DFT results

* RbCuRuCl6 [C2]: r2SCAN+rVV10 formation energy -1.1 eV/atom
* CaYCu [I4mm, #107]: r2SCAN plasma frequency 3.61 eV, rms Fermi velocity 4.37 ×10⁵ m/s, resistivity times mean free path 18.0 ×10⁻¹⁶ Ω m², lowest plasma frequency 3.56 eV, highest plasma frequency 3.71 eV, resistivity times mean free path along best axis 17.9 ×10⁻¹⁶ Ω m²
* FePO4 [Cmcm, #63]: r2SCAN+U electrons per atom (filled shells, Fe 3d) 5.6, band centre from the valence band top (filled shells, Fe 3d) -6.03 eV, electrons per atom (filled shells, P 3p) 1.0, band centre from the valence band top (filled shells, P 3p) -5.30 eV, electrons per atom (filled shells, O 2p) 5.1, band centre from the valence band top (filled shells, O 2p) -3.11 eV
* CaTaPd6 [P4/mmm, #123]: r2SCAN states at Fermi level with spin-orbit coupling 0.25 per eV per atom
* Cu2AuPSe4 [I-42m, #121]: r2SCAN mean Bader charge (Cu) 0.44 e, mean Bader charge (Au) 0.06 e, mean Bader charge (P) 0.44 e, mean Bader charge (Se) -0.34 e
* Mn2NiPd6 [Fmmm, #69]: r2SCAN nearest neighbours (Mn–Pd) 2.62 Å, nearest neighbours (Ni–Pd) 2.66 Å
* Sr2MnO3S [P4/nmm]: r2SCAN states at the Fermi level per eV per atom of its element (Sr 4d) 0.017, states at the Fermi level per eV per atom of its element (Mn 3d) 0.26, states at the Fermi level per eV per atom of its element (O 2p) 0.033, states at the Fermi level per eV per atom of its element (S 3p) 0.53
* ZrNb3 [Immm, #71]: r2SCAN permittivity at 633 nm (ε1) -6.7, permittivity at 633 nm (ε2) 14
* YFeC [Imma]: r2SCAN field gradient Vzz (Y) -9.14 ×10²¹ V/m², field gradient's asymmetry (Y) 0.24, field gradient Vzz (Fe) -8.83 ×10²¹ V/m², field gradient's asymmetry (Fe) 0.02, field gradient Vzz (C) -1.24 ×10²¹ V/m², field gradient's asymmetry (C) 0.27
* Li2CuCl3 [Imm2, #44]: r2SCAN mean Bader basin volume (Li) 3.6 Å³, mean Bader basin volume (Cu) 15.2 Å³, mean Bader basin volume (Cl) 32.4 Å³
* Mg2Pd3Sn [R-3m, #166]: r2SCAN volume 18 Å³/atom
* Rb2LiAlP2 [Ibam, #72]: r2SCAN+rVV10 quadrupole coupling size (Li) 0.132 MHz, highest NQR line (Li) 0.066 MHz, field gradient Vzz (Al) 0.25 ×10²¹ V/m², field gradient's asymmetry (Al) 0.32, quadrupole coupling size (Al) 0.883 MHz, highest NQR line (Al) 0.260 MHz